Calculated properties

According to revPBE, substitutional lutetium on the hafnium site (Lu_{Hf}) in HfTaNbC₃ (space group P3m1, No. 156) (1 in 4) has a density of states N(E) averaged over approximately E_F ± 0.4 eV of 0.279 states/eV per atom. At the DFT (PBE) level, PdNi (space group P-6m2, No. 187) shows a formation energy of 0.09 eV/atom.